Computed values

## NiAs-type ScTe
r2SCAN results
lowest optical phonon at the zone centre (negative if imaginary): 119.4 cm⁻¹

## N2TiZr (P-6m2, no. 187), at the lattice parameters of ZrMoN2
PBE results
density of states within about 0.2 eV of the Fermi level: 0.404 states/eV per atom
mean Fermi velocity: 3.919 10⁵ m/s